DFT results

Crystal & Symmetry & System & Theory & Result \\
\hline
Ni$_3$Si & Pm$\bar{3}$m & Re$_{\mathrm{Si}}$, sublattice concentration 1/8 & hybrid DFT (HSE06) & density of states within about 0.4 eV of the Fermi energy 0.334 states/eV per atom \\
IrAgCu$_2$Al$_4$ & P3m1 & - & OFR2 & density of states within about 0.4 eV of the Fermi energy 0.240 states/eV per atom \\
GdNi$_2$Al$_5$ & C2/m & - & DFT (r2SCAN) & density of states within about 0.4 eV of the Fermi energy 0.315 states/eV per atom; spin polarization near the Fermi level 0.95 %; maximum site-projected spin moment 6.832 Bohr magnetons \\
NbCrCo & Amm2 & - & DFT-PBEsol & density of states within about 0.4 eV of the Fermi energy 1.192 states/eV per atom \\
YCd$_{15}$Se$_{16}$ & Im$\bar{3}$m & - & r2SCAN+SOC & density of states within about 0.4 eV of the Fermi energy 0.065 states/eV per atom \\
Sc$_2$Ni$_4$GaGe$_3$ & P$\bar{4}$m2 & In$_{\mathrm{Ge}}$ (4-fold site), sublattice concentration 1/12 & DFT (LDA) & density of states within about 0.4 eV of the Fermi energy 0.657 states/eV per atom \\
YPt$_2$Al$_3$ & P6/mmm & - & rVV10 & density of states within about 0.4 eV of the Fermi energy 0.401 states/eV per atom \\
Ba$_6$RhSb$_2$ & P31m & neutral C$_{\mathrm{i}}$, 27-atom supercell & hybrid DFT (HSE06) & density of states within about 0.4 eV of the Fermi energy 0.541 states/eV per atom \\
Zr$_2$Ti$_3$CrN$_6$ & P$\bar{1}$ & Hf$_{\mathrm{Zr}}$, sublattice concentration 1/4 & DFT-PBEsol & density of states within about 0.4 eV of the Fermi energy 0.410 states/eV per atom; spin polarization near the Fermi level -2.08 %; net spin magnetization integrated over the cell 3.101 Bohr magnetons; maximum site-projected spin moment 1.760 Bohr magnetons \\
Sc$_4$CSe$_3$ & Cmmm & neutral V$_{\mathrm{C}}$, 32-atom supercell & hybrid DFT (HSE06) & density of states within about 0.4 eV of the Fermi energy 0.314 states/eV per atom \\
YCu$_3$Al$_2$ & P6/mmm & neutral V$_{\mathrm{Al}}$, 54-atom supercell & hybrid DFT (HSE06) & density of states within about 0.4 eV of the Fermi energy 0.376 states/eV per atom \\
Cu$_3$AsTe$_4$ & Pmn2$_1$ & Al$_{\mathrm{As}}$, sublattice concentration 1/4 & DFT (r2SCAN) & density of states within about 0.4 eV of the Fermi energy 0.395 states/eV per atom \\
Y2Ir3Ga & P63/mmc & - & HISS & density of states within about 0.4 eV of the Fermi energy 0.399 states/eV per atom \\
Ti$_5$Ru$_6$Al & Immm & neutral C$_{\mathrm{i}}$, 24-atom supercell & optB88-vdW & density of states within about 0.4 eV of the Fermi energy 0.392 states/eV per atom \\
Ti2Ru & I4/mmm & - & DFT (LDA) & density of states within about 0.4 eV of the Fermi energy 1.035 states/eV per atom \\
MnFe$_2$Si & Fm$\bar{3}$m & Be$_{\mathrm{Fe}}$, dopant: Be, 25% & DFT (LDA) & density of states within about 0.4 eV of the Fermi energy 0.851 states/eV per atom; spin polarization near the Fermi level 65.57 %; net spin magnetization integrated over the cell 5.997 Bohr magnetons; maximum site-projected spin moment 2.142 Bohr magnetons \\